Calculated properties

AlCu2Eu (C2/m, no. 12) / PET-OMat-S (machine-learned potential) / GH 30.27 GPa / modulus of elasticity (Hill average) 77.35 GPa / νH 0.278 / longitudinal wave velocity of the polycrystalline aggregate 3.926 km/s / polycrystalline transverse sound velocity 2.178 km/s / θD from the mean sound velocity 266.5 K
InPdTi (P6_3/mmc, no. 194), (10-10) surface, 16.0 Å film / TASK / DOS within ~0.2 eV of EF 0.740 states/eV per atom
Cu3Ni2Pt (Cm, no. 8), (010) surface, 7.8 Å film / PBEsol / average nearest-neighbour interatomic distance 2.431 Å / film thickness (nucleus to nucleus) 6.490 Å / shortest interatomic distance 2.361 Å
AgGa2S5Sb, ruthenium on the antimony site in a sheet, 1 in 4 / PBEsol / cell parameter a 3.740 Å / vertical distance between the top and bottom atoms 12.62 Å / average nearest-neighbor distance at the 6-coordinate dopant site 2.396 Å / relative change in area per atom -2.024 %